r²SCAN+rVV10 predicts that CsHgRuCl6 in P312, #149 has a Weiss temperature of -3.5 K.

r²SCAN gives ScZrZn3 in Cmcm, #63 an avg. Bader vol. (Sc) of 13.0 Å^3, an avg. Bader vol. (Zr) of 16.1 Å^3 and an avg. Bader vol. (Zn) of 20.0 Å^3.

r²SCAN predicts that Ca7In10 in R-3m has an In 5s PDOS per atom integrated over occupied states of 1.3, a barycentre of the filled part of the In 5s band referenced to the Fermi energy of -5.52 eV, an In 5p PDOS per atom integrated over occupied states of 2.6 and a barycentre of the filled part of the In 5p band referenced to the Fermi energy of -2.55 eV.

r²SCAN+rVV10 predicts that C6H12Cl2CuN4O4 in P21/c has a d_NN(N–H) of 1.02 Å, a d_NN(C–H) of 1.09 Å, a d_NN(C–O) of 1.26 Å, a d_NN(Cu–O) of 1.94 Å and a d_NN(H–Cl) of 2.23 Å.

r²SCAN gives ScMn2Pd5 in I4/mmm, #139 a net magnetic moment μ of 0.0 Bohr magnetons per atom.

r²SCAN gives MgPd3Pt6 in P21/m, #11 a mean atomic volume of 15 Å3/atom.

r²SCAN predicts that Mg4Ag2In in R-3m, #166 has a d_NN(Mg–Ag) of 2.76 Å and a d_NN(Mg–In) of 3.00 Å.

r²SCAN+rVV10 gives CdF2·2H2O in C2/m, #12 an EFG V_zz (H) of 3.42 ×10²¹ V/m², an electric field gradient asymmetry η at the hydrogen nucleus of 0.15, a magnitude of C_Q(H) of 0.236 MHz, a maximum hydrogen nuclear quadrupole resonance (NQR) frequency of 0.186 MHz, an EFG V_zz (F) of -3.03 ×10²¹ V/m² and an electric field gradient asymmetry η at the fluorine nucleus of 0.85.